Within transition-state theory on rev-vdW-DF2//r2SCAN+rVV10, the reaction [C4H9S]* + InMe3 → Me* + [C4H9S]InMe2 (InMe3 = trimethylindium) at a full inhibitor layer of butanethiol (bound by BuSH + OH* → C4H9S* + H2O; 3.3 per nm²), less one molecule per cell, on amorphous HfO2 with 6.7 OH per nm² (1.19 nm² cell, gas at 10 Pa) (remark: not checked against measurements; no saddle was found; one patch of a glass that a learned potential made; the products lie above the transition state; with estimated vibrations) is found to have a log10 of the net rate per site in s⁻¹ at 150 °C, ignoring competing reactions of -13.5, a log10 of the net rate per site in s⁻¹ at 250 °C, ignoring competing reactions of -9.8 and a log10 of the net rate per site in s⁻¹ at 350 °C, ignoring competing reactions of -7.3.
The reaction O-H* + Co(iPr-amd)2 → O-Co(iPr-amd)* + HiPr-amd (Co(iPr-amd)2 = bis(N,N'-diisopropylacetamidinato)cobalt) on methylated a-SiO<sub>2</sub> slab modeling SiOCH, bearing 2.8 Si-CH<sub>3</sub> groups and 1.4 OH groups per nm² (1.45 nm² surface unit cell) was studied in rev-vdW-DF2//r2SCAN+rVV10 (remark: not checked against measurements; one patch of a glass that a learned potential made; the slab may have a lower form), where its adsorbed-product state energy with respect to the isolated reactants equals -1.43 eV, its ΔE<sub>r</sub> for non-interacting reactants going to non-interacting products equals -0.45 eV and its energy required to desorb the gaseous product equals 0.97 eV.
MoCl5 adsorbed on a full inhibitor layer of (dimethylamino)trimethylsilane (bound by SiMe3(NMe2) → SiC3H9* + C2H6N*; 1.1 per nm²) on Ru(0001), with a quarter layer of O in hcp hollows (2×2) (1.76 nm² cell) was studied in optB88-vdW//r2SCAN+rVV10 (remark: not checked against measurements; the inhibitors move aside, over an unknown barrier), where its adsorption energy for molecular (undissociated) adsorption, negative if favourable equals -3.55 eV.
Within transition-state theory on rev-vdW-DF2//r2SCAN+rVV10, the reaction Hf(MeCp)2Me2 → C14H19Hf* + H* (by C-H scission; Hf(MeCp)2Me2 = dimethylbis(methylcyclopentadienyl)hafnium) at a full inhibitor layer of butanethiol (bound by BuSH → C4H9S* + ½ H2; 6.1 per nm²), less one molecule per cell, on clean W(110) surface (10 Pa gas pressure, 1.48 nm² cell) (remark: not checked against measurements; a product has no bond to the surface, and might desorb; the reference layer relaxed to a lower form; with estimated vibrations) is found to have a log10(k<sub>rev</sub>/s⁻¹) at 250 °C of 0.4.
Within transition-state theory on optB88-vdW//r2SCAN+rVV10, the reaction [C6H5O3P]H* + MoCl5 → [C6H5O3P]MoCl4* + HCl at a full inhibitor layer of phenylphosphonic acid (bound by PhPO3H2 → PC6H6O3* + ½ H2; 4.5 per nm²), less one molecule per cell, on bare TiN(100) (1.78 nm² cell, gas at 10 Pa) (remark: not checked against measurements; an unconfirmed saddle; each molecule is taken to wait as the bound ion; the adsorbed precursor is ionized, so this holds only at about one per cell; with estimated vibrations) is found to have a log10 of the net rate per site in s⁻¹ at 250 °C, ignoring competing reactions of -9.8, a log10 of the net rate per site in s⁻¹ at 400 °C, ignoring competing reactions of -5.3 and a log10 of the net rate per site in s⁻¹ at 550 °C, ignoring competing reactions of -4.0.
Within transition-state theory on rev-vdW-DF2//r2SCAN+rVV10, tris(dimethylamino)silane adsorbed on a full inhibitor layer of butanethiol (bound by BuSH → C4H9S* + ½ H2; 6.1 per nm²) on bare Cu(111) (1.48 nm² cell, gas at 10 Pa) (remark: not checked against measurements; with estimated vibrations) is found to have a log10(θ) at adsorption-desorption equilibrium for the intact molecule, 250 °C, reactions ignored of -11.3.